First-principles data

[BEEF-vdW on rescaled rev-vdW-DF2 geometries] B substituting for one Al atom at a depth of 4.2 Å in Al/Ni-terminated NiAl(110) (remark: the same calculation in rev-vdW-DF2 missed its lab check on pure metals): substitution energy (B taken from gaseous BH3 minus 3/2 H2, Al returned to solid Al) = 1.31 eV
[rev-vdW-DF2] Ir_W in W(110) (site depth 4.4 Å) (remark: this method missed its lab check on pure metals): substitution energy (Ir taken from solid Ir, W returned to solid W) = 0.70 eV
[r2SCAN+rVV10 on rescaled rev-vdW-DF2 geometries] F_Mo in Mo(111) (site depth 0.7 Å), F does not stay on-site when relaxed (remark: the same calculation in rev-vdW-DF2 missed its lab check on pure metals): substitution energy (F taken from gaseous HF minus ½ H2, Mo returned to solid Mo) = -0.24 eV, segregation energy (from the like site 5.2 Å deep, negative if this site is favored) = -4.09 eV
[rev-vdW-DF2] substitutional Ru on one Si site 4.4 Å below the Si-terminated (112) surface of tetragonal MoSi2, Ru does not stay on-site when relaxed (remark: this method missed its lab check on pure metals): substitution energy (Ru taken from solid Ru, Si returned to solid Si) = 2.53 eV
[r2SCAN+rVV10 on rescaled rev-vdW-DF2 geometries] Nb in place of one Al atom in the top plane of the Al/Ir-terminated IrAl(110) surface (remark: the same calculation in rev-vdW-DF2 missed its lab check on pure metals): substitution energy (Nb taken from solid Nb, Al returned to solid Al) = 0.90 eV, segregation energy (from the like site 4.4 Å deep, negative if this site is favored) = -0.90 eV
[rev-vdW-DF2] Br in place of one Si atom 0.6 Å below the Ni-terminated δ-Ni2Si(100) surface, axes b < a < c, Br relaxes off the site (remark: this method missed its lab check on pure metals; the clean slab may be magnetic): substitution energy (Br taken from gaseous HBr minus ½ H2, Si returned to solid Si) = 0.20 eV
[r2SCAN+rVV10 on rescaled rev-vdW-DF2 geometries] Si-terminated IrSi(011) slab with F substituted at one Si site 2.7 Å below the surface, b < a < c setting (remark: the same calculation in rev-vdW-DF2 missed its lab check on pure metals): substitution energy (F taken from gaseous HF minus ½ H2, Si returned to solid Si) = 5.02 eV, segregation energy (from the like site 4.5 Å deep, negative if this site is favored) = 0.59 eV
[r2SCAN+rVV10 on rescaled rev-vdW-DF2 geometries] (0001) face of ruthenium with one tungsten atom incorporated substitutionally in its first atomic layer (remark: the same calculation in rev-vdW-DF2 missed its lab check on pure metals): substitution energy (W taken from solid W, Ru returned to solid Ru) = -0.13 eV, segregation energy (from the like site 4.2 Å deep, negative if this site is favored) = 0.02 eV
[RPBE on rescaled rev-vdW-DF2 geometries] Hf_W in WSi2(112) (tetragonal, Si-terminated, site depth 5.1 Å) (remark: the same calculation in rev-vdW-DF2 missed its lab check on pure metals): substitution energy (Hf taken from solid Hf, W returned to solid W) = 0.40 eV
[BEEF-vdW on rescaled rev-vdW-DF2 geometries] (110) face of rhodium with one hafnium atom incorporated substitutionally in its first atomic layer (remark: the same calculation in rev-vdW-DF2 missed its lab check on pure metals): substitution energy (Hf taken from solid Hf, Rh returned to solid Rh) = -2.54 eV, segregation energy (from the like site 5.2 Å deep, negative if this site is favored) = 0.02 eV
[rev-vdW-DF2] O_Ta in Ta(110) (site depth 2.2 Å), O does not stay on-site when relaxed (remark: this method missed its lab check on pure metals): substitution energy (O taken from gaseous H2O minus H2, Ta returned to solid Ta) = 0.55 eV, segregation energy (from the like site 4.6 Å deep, negative if this site is favored) = 0.15 eV
[rev-vdW-DF2] Si_Cu in Cu(100) (site depth 1.8 Å) (remark: this method missed its lab check on pure metals): substitution energy (Si taken from solid Si, Cu returned to solid Cu) = -0.15 eV, segregation energy (from the like site 5.4 Å deep, negative if this site is favored) = 0.12 eV
[PBEsol on r2SCAN geometries] Sn on Ti's site in amorphous TiN, mean over sites (remark: not checked against measurements; a learned potential made the glass): substitution energy (against bulk Sn and bulk Ti) = 4.81 eV
[BEEF-vdW on rescaled rev-vdW-DF2 geometries] Sb_Ir in Ir(111) (site depth 4.4 Å) (remark: the same calculation in rev-vdW-DF2 missed its lab check on pure metals): substitution energy (Sb taken from gaseous SbH3 minus 3/2 H2, Ir returned to solid Ir) = -0.16 eV
[rev-vdW-DF2] W_Ti in Ti(0001) (site depth 2.2 Å) (remark: this method missed its lab check on pure metals; magnetic, but relaxed without spin): substitution energy (W taken from solid W, Ti returned to solid Ti) = 0.57 eV
[r2SCAN+rVV10 on rescaled rev-vdW-DF2 geometries] one Br atom filling a single Rh vacancy 2.3 Å beneath the Al/Rh-terminated (110) facet of RhAl (remark: the same calculation in rev-vdW-DF2 missed its lab check on pure metals; metastable, as the impurity lies over 1 eV lower away from the site): substitution energy (Br taken from gaseous HBr minus ½ H2, Rh returned to solid Rh) = 5.43 eV, segregation energy (from the like site 4.3 Å deep, negative if this site is favored) = -1.23 eV
[rev-vdW-DF2] Ru in place of one Si atom 4.4 Å below the Co/Si-terminated CoSi(100) surface (remark: this method missed its lab check on pure metals; the clean slab may be magnetic): substitution energy (Ru taken from solid Ru, Si returned to solid Si) = 2.69 eV
[BEEF-vdW on rescaled rev-vdW-DF2 geometries] Si-terminated TaSi2(10-12) slab with N substituted at one Si site 1.9 Å below the surface, N does not stay on-site when relaxed (remark: the same calculation in rev-vdW-DF2 missed its lab check on pure metals): substitution energy (N taken from gaseous NH3 minus 3/2 H2, Si returned to solid Si) = 2.26 eV, segregation energy (from the like site 4.2 Å deep, negative if this site is favored) = -0.95 eV
[rev-vdW-DF2] Al-terminated γ-TiAl(110) with one Ti atom replaced by Mo at a depth of 1.3 Å, indices given with respect to the four-atom unit cell (remark: this method missed its lab check on pure metals): substitution energy (Mo taken from solid Mo, Ti returned to solid Ti) = 0.37 eV, segregation energy (from the like site 4.2 Å deep, negative if this site is favored) = 0.05 eV
[r2SCAN+rVV10 on rescaled rev-vdW-DF2 geometries] Hf in place of one Ru atom 4.3 Å below the Al-terminated RuAl(100) surface (remark: the same calculation in rev-vdW-DF2 missed its lab check on pure metals): substitution energy (Hf taken from solid Hf, Ru returned to solid Ru) = 0.11 eV
[r2SCAN+rVV10 on rescaled rev-vdW-DF2 geometries] one B atom replacing one Si atom 3.1 Å under the Si-terminated (111) face of TiSi2 in the C54 structure, c > b > a cell setting, B does not stay on the site when relaxed (remark: the same calculation in rev-vdW-DF2 missed its lab check on pure metals; the clean surface is partly reconstructed): substitution energy (B taken from gaseous BH3 minus 3/2 H2, Si returned to solid Si) = 0.44 eV, segregation energy (from the like site 4.4 Å deep, negative if this site is favored) = 0.03 eV
[r2SCAN+rVV10 on rescaled rev-vdW-DF2 geometries] Rh substituting for one Ni atom at a depth of 1.7 Å in Ni/Si-terminated NiSi(111), b < a < c setting (remark: the same calculation in rev-vdW-DF2 missed its lab check on pure metals): substitution energy (Rh taken from solid Rh, Ni returned to ferromagnetic solid Ni) = -0.57 eV, segregation energy (from the like site 4.0 Å deep, negative if this site is favored) = -0.05 eV
[BEEF-vdW on rescaled rev-vdW-DF2 geometries] Si-terminated NiSi2(111) slab with Hf substituted at one Si site 3.0 Å below the surface (remark: the same calculation in rev-vdW-DF2 missed its lab check on pure metals): substitution energy (Hf taken from solid Hf, Si returned to solid Si) = -0.23 eV, segregation energy (from the like site 4.6 Å deep, negative if this site is favored) = -0.33 eV
[r2SCAN+rVV10 on rescaled rev-vdW-DF2 geometries] Si-terminated CoSi2(111) slab with Sb substituted at one Si site 6.1 Å below the surface (remark: the same calculation in rev-vdW-DF2 missed its lab check on pure metals; the thin clean slab is slightly more stable with its upper planes slid): substitution energy (Sb taken from gaseous SbH3 minus 3/2 H2, Si returned to solid Si) = 0.38 eV
[r2SCAN meta-GGA] Al-for-Ni substitution in amorphous Ni55W45, avg. over sites (remark: not checked against measurements; a learned potential made the glass): substitution energy (against bulk Al and bulk Ni) = -0.70 eV
[rev-vdW-DF2] Ga substituting for one Al atom in the top layer of Al/Sc-terminated Al3Sc(111) (remark: this method missed its lab check on pure metals): substitution energy (Ga taken from gaseous GaH3 minus 3/2 H2, Al returned to solid Al) = -1.73 eV, segregation energy (from the like site 4.9 Å deep, negative if this site is favored) = -0.14 eV
[rev-vdW-DF2] Si-terminated MnP-type RhSi(011) with Mo substituted for one Rh atom 3.3 Å below the surface, b < a < c setting (remark: this method missed its lab check on pure metals): substitution energy (Mo taken from solid Mo, Rh returned to solid Rh) = 1.92 eV
[rev-vdW-DF2] substitutional Mg at the Ta site 1.3 Å below the Al-terminated Al3Ta(110) surface (remark: this method missed its lab check on pure metals): substitution energy (Mg taken from solid Mg, Ta returned to solid Ta) = 1.12 eV, segregation energy (from the like site 4.0 Å deep, negative if this site is favored) = -0.50 eV
[rev-vdW-DF2] Ru/Si-terminated RuSi(110) (CsCl structure) with one Si atom at a depth of 4.2 Å replaced by I (remark: this method missed its lab check on pure metals): substitution energy (I taken from gaseous HI minus ½ H2, Si returned to solid Si) = 4.92 eV